DFT results

Formula & Space group & Case & Theory & Energy gap E_g of the band structure used, at the HSE06+SOC level [eV] \\
\hline
CdZn4Se5 & I-4 & temperature: 900, bands: hse06, carriers: electrons, doping: 19 & r²SCAN's bands fitted to HSE06's (with spin-orbit coupling) & 2.10 \\
orthorhombic BaAg4Se3 & Cmcm, #63 & - & r²SCAN's bands fitted to HSE06's (with spin-orbit coupling) & 0.78 \\
half-Heusler TiPdSn & F-43m, #216 & - & r²SCAN's bands fitted to HSE06's (with spin-orbit coupling) & 0.71 \\
orthorhombic Hg2BeTe3 & Cmc2_1, #36 & - & r²SCAN's bands fitted to HSE06's (with spin-orbit coupling) & 0.93 \\
wolframite indium tantalate & P2/c, #13 & - & r²SCAN's bands fitted to HSE06's (with spin-orbit coupling) & 5.30 \\
cubic Zn2Ge3O8 & P4_332, #212 & - & r²SCAN's bands fitted to HSE06's (with spin-orbit coupling) & 4.58 \\
tetragonal CuGa3As2Te2 & P-4m2, #115 & - & r²SCAN's bands fitted to HSE06's (with spin-orbit coupling) & 0.73 \\
orthorhombic tin tungstate (SnWO4) & Pnna, #52 & - & r²SCAN's bands fitted to HSE06's (with spin-orbit coupling) & 2.31 \\